optB88-vdW//rev-vdW-DF2 run on SiI3N(C(CH3)(NCH3))(CH3) on Ni/Si-terminated NiSi(111) (remark: the same calculation in rev-vdW-DF2 missed its lab check on binding energies; a lower, chelated state may have been missed; some starts fell apart, so it may be short-lived) finished: harmonic-oscillator adsorption free energy at 10 Pa, 200 °C = 0.31 eV, harmonic-oscillator adsorption free energy at 10 Pa, 300 °C = 0.65 eV, harmonic-oscillator adsorption free energy at 10 Pa, 400 °C = 1.00 eV
r2SCAN+rVV10//rev-vdW-DF2 run on atomic zinc adsorbed on cobalt (0001) (remark: the same calculation in rev-vdW-DF2 missed its lab check on binding energies) finished: harmonic-oscillator adsorption free energy at 10 Pa, 200 °C = -0.81 eV, harmonic-oscillator adsorption free energy at 10 Pa, 300 °C = -0.62 eV, harmonic-oscillator adsorption free energy at 10 Pa, 400 °C = -0.42 eV